We ran r2SCAN+rVV10 on wurtzite GaN with B on 16.7% of the cation sites ((0001) film at 0% biaxial strain, one quasi-random Ga40B8N48 cell) and found that its mean qB(Ga) is 1.66 e, its mean qB(B) is 2.21 e and its mean qB(N) is -1.75 e.

When the reaction O-H* + MoO2Cl2 → O-MoO2Cl* + HCl on amorphous Ta₂O₅ surface with an OH density of 4.7 nm⁻² (lateral cell area: 1.27 nm²) is calculated with r2SCAN+rVV10 (remark: this method missed its lab check on barriers; a higher saddle may lie on the way; a lower path may exist; a proton moves first, over the path's highest saddle; one patch of a glass that a learned potential made; the slab has a lower form), the transition-state energy of a proton's move on adsorption (relative to the separated reactants) is -1.00 eV.

When hydrolytic cleavage of the silicon–nitrogen bond of the SiCN model compound Si(NH₂)₃-N(CH₃)₂ facilitated by aqueous H₃PO₄ (microsolvated by 3 extra waters, 1 mol/L etchant, associative route) is calculated with ωB97M-V/SMD//B3LYP-D4 (remark: this method missed its lab check), the relative free energy ΔG of the adduct INT3 at 25 °C with the separated reactants as reference is -98.4 kJ/mol, the ΔG‡ of TS4 (Si–O bond scission) measured from the separated reactants at 25 °C is -44.2 kJ/mol, the Gibbs free energy change from the separated reactants to the fourth intermediate (an adduct) at 25 °C is -85.6 kJ/mol, the ΔG(TS5) vs. separated reactants (H transfer, 25 °C) is -74.5 kJ/mol, the relative Gibbs energy of intermediate 5 (adduct, 25 °C, separated reactants = 0) is -85.6 kJ/mol and the G_rel of the 6th TS (Si–N bond scission, T = 25 °C, zero at separated reactants) is -53.1 kJ/mol.

When In on As's site near the interface of Al2O3 on In-terminated InAs(001) (5.1 Å into the InAs from interface 1, the upper cation-terminated (001) face of InAs against Al2O3, at a site bonded to 4 In) is calculated with HSE06 (remark: one site in one model; one charge is only metastable; this method missed its lab check), the (-1/-2) charge transition level above the VBM of InAs is 0.90 eV, the distance below the InAs CBM of the Fermi level at which charge states -1 and -2 have equal formation energy is -0.65 eV, the Fermi level above the amorphous Al₂O₃ VBM at which charge states -1 and -2 have equal formation energy is 3.25 eV and the EC − Et (-1/-2, a-Al₂O₃) is 2.18 eV.

We ran r2SCAN+rVV10 on one Kr atom in amorphous phase of Si₂N₂O (most favorable site in one cell, center to nearest glass atom 3.21 Å before insertion, shortest contact after insertion 3.26 Å for Kr–O, no thermal motion) (remark: a learned potential made the glass) and found that its highest harmonic frequency of the guest (host atoms fixed) is 90 cm⁻¹, its 2nd highest harmonic eigenfrequency of the guest with the glass immobilised is 60 cm⁻¹ and its harmonic wavenumber ν̃ of the 3rd highest guest mode in a rigid glass matrix is 40 cm⁻¹.

We ran r2SCAN on Ru (ruthenium) (Fm3̄m, no. 225) (under [100] uniaxial tensile stress) and found that its transverse strain ε_[010] under an applied tensile strain of 1% is -0.3 %, its transverse strain ε_[010] under an applied tensile strain of 2.5% is -0.8 % and its transverse strain ε_[010] under an applied tensile strain of 5% is -1.5 %.

We ran r2SCAN on an O atom (neighbours Ga at 1.83 Å (which has 4 O), In at 2.15 Å (6 O), In at 2.16 Å (5 O); 2.68 Å from the defect) at interstitial H (charge -1; as H on metal; nearest metals Zn at 1.7 Å, In at 1.9 Å, Zn at 2.6 Å, Ga at 2.8 Å and Ga at 3.0 Å) in melt-quenched amorphous InGaZnO₄ (quench rate 270 K/ps) (remark: not checked against measurements; a learned potential made the glass; usually not the lowest form at this charge; without the cell's charged background, about 0.2 eV higher per unit of positive charge; with the core hole its sign may differ) and found that its initial-state contribution to the O 1s binding energy shift from the average over O atoms in the defect-free film is -0.50 eV and its initial-state contribution to the O 1s binding energy shift, referenced to the same atom with no defect present is -0.87 eV.

We ran ωB97M-V//ωB97X-D3(BJ) on the gas-phase dissociative electron attachment e⁻ + GaCl3(CO) → GaCl2(CO) + Cl⁻ (remark: not checked against measurements) and found that its thermodynamic threshold energy at 0 K is 0.66 eV.

When the fifth intermediate in the aqueous cleavage of the Si-N bond of SiF3-NHSiH3 (a cluster model of silicon nitride) by NH2O⁻ (3 further explicit waters, etchant at 1 mol/L, associative path; at this point: adduct) is calculated with ωB97M-V/SMD//B3LYP-D4, the Si–N(leaving group) Wiberg bond index is 0.39, the intrinsic atomic orbital partial charge on the central silicon atom is 1.91 e and the IAO charge q(N) of the leaving atom is -0.94 e.

We ran HSE06 on a-InZnO_x (In:Zn = 5:1) (remark: a learned potential made the glass) and found that its fraction of the highest occupied orbital localized on In is 4 %, its fraction of the highest occupied orbital localized on Zn is 8 % and its fraction of the highest occupied orbital localized on O is 87 %.

When a single Ru adatom on W(110) with Ti in a quarter of its top layer is calculated with transition-state theory on RPBE with r2SCAN+rVV10's prefactor (remark: not checked against measurements; the added element's arrangement is assumed), the per-path rate constant for hopping in the lowest-barrier direction at 25 °C is 8.2e-07 s⁻¹, the per-path rate constant for hopping in the lowest-barrier direction at 100 °C is 0.0042 s⁻¹, the per-path rate constant for hopping in the lowest-barrier direction at 250 °C is 70 s⁻¹ and the per-path rate constant for hopping in the lowest-barrier direction at 400 °C is 15000 s⁻¹.

When a short-circuited SrMoO₃/PbTiO₃/SrMoO₃ (001) capacitor with a tetragonal P4mm film and MoO₂-terminated electrodes (film: 17 cation layers, termination: PbO, electrodes: SrMoO₃ (cubic perovskite) strained to the film, model: abrupt single-domain) is calculated with PBEsol with a finer k-mesh on r2SCAN+rVV10 geometries (remark: the same calculation in HSE06 missed its lab check; sensitive to the k-mesh; carriers spilled into the film in r2SCAN+rVV10, so barriers and fields reflect a pinned band edge, not the interface), the n-type Schottky barrier with polarisation pointing away from the interface is 0.38 eV, the Schottky barrier for electrons ΦBn (P toward the contact) is -0.68 eV, the depth of the valence-band maximum below the electrode Fermi level (P away from the interface) is 1.26 eV and the Schottky barrier for holes ΦBp (P toward the contact) is 2.33 eV.

When a pair of neutral N and Hf atoms in vacuum (energies in the center-of-mass system, collision at zero impact parameter, lowest state found) is calculated with scalar-relativistic ωB97M-V (remark: not checked against measurements), the classical turning point at 300 eV is 0.656 Å, the classical turning point at 1000 eV is 0.4555 Å and the classical turning point at 3000 eV is 0.3067 Å.

We ran r2SCAN on a Zn atom (bonded to 4 O; 3.45 Å from the defect) at interstitial H (charge -1; as a hydroxyl; nearest metals Zn at 2.2 Å, In at 2.5 Å, In at 2.7 Å, Ga at 3.3 Å and Ga at 3.3 Å) in amorphous phase of In-Ga-Zn-O with 3:1:2 cation stoichiometry (remark: such values missed their lab check; a learned potential made the glass; the structure isn't a minimum in HSE06; it may ionize in a larger cell; metals trap two of the electrons, and in HSE06 such forms are almost never as stable as charge +1; includes a lasting rearrangement of the glass; the sign means little, as η is near 1) and found that its ⁶⁷Zn quadrupole coupling constant (C_Q) is 23.3 MHz and its asymmetry ηQ of the quadrupole coupling tensor is 0.92.

We ran r2SCAN on the [010]-axis (302) symmetric tilt GB in rutile-structured TiO₂ (remark: not checked against measurements) and found that its perfect-crystal cleavage energy for the planes of the boundary is 3.31 J/m^2.

When a pair of neutral Zn and Tc atoms in vacuum (lowest electronic state identified) is calculated with scalar-relativistic r2SCAN, the energy of the next electron configuration found above the lowest at 2.2 Å separation is 0.40 eV and the energy of the next electron configuration found above the lowest at 2.4 Å separation is 0.34 eV.

When a Si atom (in H3O3Si; bonded to 2 H and O, and to O of the surface) of the adsorbed product of the step O-SiH3* + O3 → O-SiH2(OOOH)* (earlier: SiH3(NiPr2) binds at O-H and loses NiPr2 as HNiPr2) on SiO₂(101) (α-cristobalite, single SiOH: 4.9 nm⁻²) (adsorption density 0.61 nm⁻²) is calculated with r2SCAN on r2SCAN+rVV10 geometries (remark: the product may have lower forms), the initial-state Bader charge of Si (no core hole) is 2.92 e, the atoms-in-molecules (AIM) charge on Si with the core vacancy present and its charge counted is 2.54 e and the increase in the adsorbate's Bader electron population with the core hole (an overestimate of the charge transfer) is 0.23.

We ran r2SCAN+rVV10 on the removal of one surface atom as SiI4(g) on (010) surface of NiSi (indexed in Pnma with b as the shortest axis), initially clean, following adsorption of 10.6 iodine atoms per nm² (lateral cell area of 1.13 nm²) (remark: not checked against measurements; a rebuilt layer, which a real surface needn't reach; an upper bound; the starting surface has a lower form) and found that its energy cost of removal at the easiest site found, with any ligands abstracted from the surface is 1.41 eV.

We ran r2SCAN+rVV10 on wurtzite AlN carrying Ti on the cation sublattice at 2.08% site occupancy and C on the anion sublattice at 2.08% site occupancy (no applied stress, one SQS realization with cell contents Al₄₇TiCN₄₇, uniformly poled (one domain)) (remark: not checked against measurements) and found that its elastic constant C11 is 403 GPa, its elastic constant C12 is 142 GPa, its elastic constant C13 is 109 GPa, its elastic constant C33 is 373 GPa and its elastic constant C44 is 121 GPa.

When O vacancy near the amorphous Al₂O₃/amorphous InGa₃Zn₂O₈ interface (2.6 angstroms inside the InGa₃Zn₂O₈ (amorphous) from interface 1) is calculated with r2SCAN (remark: one site in one model; one charge is only metastable; the glass itself may hold the carrier; includes a wider rearrangement of the stack; a lower structure may be missing; the same calculation in HSE06 missed its lab check), the Fermi level above the amorphous InGa₃Zn₂O₈ VBM at which charge states +2 and +1 have equal formation energy is 2.27 eV and the Fermi level above the amorphous InGa₃Zn₂O₈ VBM at which charge states +2 and 0 have equal formation energy is 1.74 eV.

We ran ωB97M-V//PBE0-D3(BJ) on the gas-phase reaction As(OiPr)3 + H2O → As(OH)(OiPr)2 + iPrOH (remark: not checked against measurements) and found that its ΔH_298K for the reaction is 4.0 kJ/mol, its ΔrG (298 K, 1 bar) is -7 kJ/mol, its ΔrG (500 K, 1 bar) is -16 kJ/mol and its ΔrG (700 K, 1 bar) is -26 kJ/mol.

When La/Nb co-doped tetragonal Hf₀.₅Zr₀.₅O₂ (P42/nmc) with 12.5% La and 12.5% Nb on the cation sites (unstressed, disorder represented by a single Hf₁₂Zr₁₂La₄Nb₄O₆₄ quasirandom cell) is calculated with PBEsol (remark: the same calculation in r2SCAN+rVV10 missed its lab check), the energy relative to the polar orthorhombic Pca2_1 phase is -35.8 meV per formula unit.

We ran RPBE//rev-vdW-DF2 on the loss of one H atom from adsorbed CH₃NCH to the Al/Rh-terminated RhAl(110) surface, leaving CH₃NC* and H* (remark: a much lower path may exist) and found that its Ea from the adsorbed reactant is 0.87 eV.

When pyridine adsorbed on θ-TaN(0001), with a full layer of NH in the places of the next N (coverage 1.12 per nm², intact) is calculated with r2SCAN+rVV10 (remark: an idealized termination), the q_ads (Bader, net) is 0.00 e and the work function shift upon adsorption is -0.03 eV.

When the gas-phase dissociative electron attachment e⁻ + AlMe2(iBu) → AlMe(iBu) + CH3⁻ is calculated with PBE0-D3(BJ)//ωB97X-D3(BJ) (remark: not checked against measurements), the thermodynamic threshold energy at 0 K is 3.44 eV.

We ran ωB97X-D3(BJ) on gaseous HfCl2(OiPr) (name: dichloro(isopropoxo)hafnium) and found that its stockholder (Hirshfeld) charge on Hf is 0.59 e, its Hirshfeld charge per Cl atom is -0.23 e, its net Hirshfeld charge on the OiPr ligand is -0.13 e, its unpaired spin population on hafnium from Hirshfeld analysis is 0.94, its Hirshfeld spin population ρ_spin of each Cl is 0.02 and its Hirshfeld spin population on the isopropoxide ligand is 0.01.

When Cl on O's site next to interstitial H in monoclinic ZrO2 (P21/c) (charge 0, at a 3-fold site of O, C1 symmetry, local vibrational mode: the 3rd highest of 3) is calculated with r2SCAN, the ν_harm is 911 cm⁻¹, the ω_harm (72-site cell, 1 k-point) is 903 cm⁻¹ and the harmonic wavenumber after ¹⁶O → ¹⁸O isotopic substitution of one oxygen atom 2.32 Å from the defect's hydrogen is 909 cm⁻¹.

We ran ωB97X-D3(BJ) on gaseous SnH3(NCO) (name: trihydrido(isocyanato)tin) and found that its Sn–H distance (center to ligand) is 1.693 Å, its Sn-N internuclear distance is 2.022 Å, its θ(H–Sn–H) is 113 degrees, its smallest angle between Sn–H and Sn–N bonds at the same Sn atom is 105 degrees and its widest H–Sn–N angle is 107 degrees.

When a full inhibitor layer of ethanol (bound by EtOH + OH* → C2H5O* + H2O) on Cu₂O(100) with 5.6 bridging OH/nm² (model of native copper oxide) (1.43 nm² slab cell, inhibitor loading 5.6 molecules/nm²) is calculated with HSE06-D3(BJ)//r2SCAN+rVV10 (remark: r2SCAN+rVV10 missed its lab check on layers' densities and losses), the average ΔE of reaction per molecule is -0.20 eV and the reaction energy for returning the most weakly bound molecule to the layer is -0.17 eV.

When a surface Al atom (bonded to 6 Ni and 2 Al, and to N of the adsorbate; 0.4 Å above the adsorbate-free surface's top heavy atom; one of 2 alike) beside intact adsorbed Hf(NMe2)4 on bare NiAl(110) (coverage 1.08 per nm²) is calculated with r2SCAN ΔSCF on r2SCAN+rVV10 geometries (remark: its lab check passed, but had no case like this), the binding energy offset of the aluminum 2p3/2 photoemission peak from the substrate's own peak is 0.20 eV, the Al 2p3/2 initial-state shift vs. the substrate line is 0.25 eV and the core-hole screening contribution to the Al 2p3/2 BE shift relative to the substrate signal is -0.05 eV.

We ran transition-state theory on rev-vdW-DF2//r2SCAN+rVV10 on the reaction O-H* + MoO2Cl2 → O-MoO2Cl* + HCl at a full inhibitor layer of butanethiol (bound by BuSH + OH* → C4H9S* + H2O; 3.3 per nm²), less one molecule per cell, on amorphous HfO₂ surface with an OH density of 6.7 nm⁻² (1.19 nm² slab cell, gas phase at 10 Pa) (remark: not checked against measurements; one patch of a glass that a learned potential made; with estimated vibrations) and found that its log10 of the site-normalized net reaction rate in s⁻¹ at 250 °C, with competing channels neglected is 3.0, its log10 of the site-normalized net reaction rate in s⁻¹ at 400 °C, with competing channels neglected is 2.1 and its log10 of the site-normalized net reaction rate in s⁻¹ at 550 °C, with competing channels neglected is 1.5.

We ran TASK on an O vacancy near the interface of amorphous HfO2 on amorphous Al2O3 (1.7 Å into the amorphous HfO2 from interface 2, at a site bonded to 1 Al + 2 Hf) (remark: one site in one model; includes a wider rearrangement of the stack; the carrier is trapped on other atoms nearby; not converged with the cell's size; a lower structure may be missing; the same calculation in HSE06 missed its lab check) and found that its disproportionation energy U_eff for 2 D^q → D^(q+1) + D^(q−1), q = +1 is 1.06 eV.